Simulation summary

At the HSE06 ΔSCF on r²SCAN+rVV10 geometries level, a surface Hf atom (bonded to 4 O and 2 F, and to O of the adsorbate; 1.0 Å below the adsorbate-free surface's top heavy atom) beside intact adsorbed EtOH on fluorinated (001) surface of monoclinic HfO2 with a bridging F coverage of 7.6 nm⁻² (coverage 0.95 per nm²) (remark: its lab check passed, but had no case like this; one of several forms of this termination; the surface is metastable, as it has a lower form; less sure for a transition metal in a compound) shows a ΔE_B(Hf 4f7/2) relative to the substrate line of 0.14 eV.